Sc-Ni-In compound ScNi2In [#51] by DFT-r2SCAN => modulus of the indium nuclear quadrupole coupling e²Qq/h 112 MHz, In NQR frequency ν_NQR (highest line) 18.3 MHz
BaNiCuP2 (barium nickel copper phosphide) [#119] by DFT-r2SCAN => modulus of the nickel nuclear quadrupole coupling e²Qq/h 4.65 MHz, Ni NQR frequency ν_NQR (highest line) 2.32 MHz, EFG Vzz (Cu) 1.14 ×10²¹ V/m², Cu quadrupolar asymmetry parameter ηQ 0.00, modulus of the copper nuclear quadrupole coupling e²Qq/h 6.08 MHz, Cu NQR frequency ν_NQR (highest line) 3.04 MHz
Au-Zn-Ga compound Au7Zn2Ga [#15] by DFT-r2SCAN => modulus of the gallium nuclear quadrupole coupling e²Qq/h 15.0 MHz, Ga NQR frequency ν_NQR (highest line) 8.18 MHz
NaNbAs2O7 [#1] by DFT-r2SCAN => modulus of the niobium nuclear quadrupole coupling e²Qq/h 56.2 MHz, Nb NQR frequency ν_NQR (highest line) 9.07 MHz
HgIn3Br3 (mercury indium bromide) [#148] by r²SCAN+rVV10 => modulus of the bromine nuclear quadrupole coupling e²Qq/h 98.4 MHz, Br NQR frequency ν_NQR (highest line) 52.4 MHz
ordered TiNBr0.5Cl0.5 [#25] by r²SCAN+rVV10 => modulus of the chlorine nuclear quadrupole coupling e²Qq/h 11.5 MHz, Cl NQR frequency ν_NQR (highest line) 5.97 MHz
La-Ni-In compound LaNiIn5 [#123] by DFT-r2SCAN => modulus of the nickel nuclear quadrupole coupling e²Qq/h 3.73 MHz, Ni NQR frequency ν_NQR (highest line) 1.86 MHz
Cs2Y6N2Te7 [#12] by r²SCAN+rVV10 => modulus of the nitrogen nuclear quadrupole coupling e²Qq/h 0.854 MHz, N NQR frequency ν_NQR (highest line) 0.819 MHz
C11H8Cl2N2OS [#2] by r²SCAN+rVV10 => modulus of the sulfur nuclear quadrupole coupling e²Qq/h 28.1 MHz, S NQR frequency ν_NQR (highest line) 14.7 MHz
ordered Ba0.5Sr0.5ZrO3 [#123] by DFT-r2SCAN => modulus of the strontium nuclear quadrupole coupling e²Qq/h 1.40 MHz, Sr NQR frequency ν_NQR (highest line) 0.233 MHz, EFG Vzz (Zr) -0.06 ×10²¹ V/m², Zr quadrupolar asymmetry parameter ηQ 0.00, modulus of the zirconium nuclear quadrupole coupling e²Qq/h 0.257 MHz, Zr NQR frequency ν_NQR (highest line) 0.077 MHz
MnV(P2O7)2 [#1] by r²SCAN+U => modulus of the vanadium nuclear quadrupole coupling e²Qq/h 1.76 MHz, V NQR frequency ν_NQR (highest line) 0.360 MHz
Sr3La2CoFe4O15 [#166] by r²SCAN+U => modulus of the cobalt nuclear quadrupole coupling e²Qq/h 114 MHz, Co NQR frequency ν_NQR (highest line) 24.4 MHz
BaLaPtTe3 (barium lanthanum platinum telluride) [#63] by r²SCAN+rVV10 => modulus of the lanthanum nuclear quadrupole coupling e²Qq/h 9.58 MHz, La NQR frequency ν_NQR (highest line) 1.95 MHz
Cu-Zn-Al compound Cu10ZnAl6 [#162] by DFT-r2SCAN => modulus of the aluminum nuclear quadrupole coupling e²Qq/h 4.66 MHz, Al NQR frequency ν_NQR (highest line) 1.30 MHz
C12H8CuN4S2 [#15] by r²SCAN+rVV10 => modulus of the sulfur nuclear quadrupole coupling e²Qq/h 34.5 MHz, S NQR frequency ν_NQR (highest line) 17.3 MHz
ScZrSeS [#160] by DFT-r2SCAN => modulus of the sulfur nuclear quadrupole coupling e²Qq/h 1.45 MHz, S NQR frequency ν_NQR (highest line) 0.727 MHz
Hf3Ti3NiSb2 (hafnium titanium nickel antimonide) [#189] by DFT-r2SCAN => modulus of the titanium nuclear quadrupole coupling e²Qq/h 6.88 MHz, Ti NQR frequency ν_NQR (highest line) 1.38 MHz, EFG Vzz (Ni) 2.41 ×10²¹ V/m², Ni quadrupolar asymmetry parameter ηQ 0.08, modulus of the nickel nuclear quadrupole coupling e²Qq/h 9.43 MHz, Ni NQR frequency ν_NQR (highest line) 4.72 MHz
NbSb [P213] by DFT-r2SCAN => modulus of the antimony nuclear quadrupole coupling e²Qq/h 114 MHz, Sb NQR frequency ν_NQR (highest line) 34.3 MHz
Ti-Re-Hg compound Ti2ReHg [#123] by DFT-r2SCAN => modulus of the rhenium nuclear quadrupole coupling e²Qq/h 1193 MHz, Re NQR frequency ν_NQR (highest line) 358 MHz
LuCoGe2 (lutetium cobalt germanide) [#63] by DFT-r2SCAN => modulus of the cobalt nuclear quadrupole coupling e²Qq/h 3.00 MHz, Co NQR frequency ν_NQR (highest line) 0.643 MHz
Sc-Co-Al compound Sc2CoAl8 [#123] by DFT-r2SCAN => modulus of the cobalt nuclear quadrupole coupling e²Qq/h 10.5 MHz, Co NQR frequency ν_NQR (highest line) 2.25 MHz
Hf2ZrNiPt2Al3 [Amm2] by DFT-r2SCAN => modulus of the zirconium nuclear quadrupole coupling e²Qq/h 21.8 MHz, Zr NQR frequency ν_NQR (highest line) 6.26 MHz, EFG Vzz (Ni) 2.40 ×10²¹ V/m², Ni quadrupolar asymmetry parameter ηQ 0.11, modulus of the nickel nuclear quadrupole coupling e²Qq/h 9.38 MHz, Ni NQR frequency ν_NQR (highest line) 4.70 MHz
Zr-Ni-In compound ZrNi6In [#123] by DFT-r2SCAN => modulus of the indium nuclear quadrupole coupling e²Qq/h 2.65 MHz, In NQR frequency ν_NQR (highest line) 0.442 MHz
NiIn2SnTe [P4/mmm] by r²SCAN+rVV10 => modulus of the indium nuclear quadrupole coupling e²Qq/h 625 MHz, In NQR frequency ν_NQR (highest line) 104 MHz, EFG Vzz (Sn) -48.8 ×10²¹ V/m², Sn quadrupolar asymmetry parameter ηQ 0.00, EFG Vzz (Te) -7.30 ×10²¹ V/m², Te quadrupolar asymmetry parameter ηQ 0.00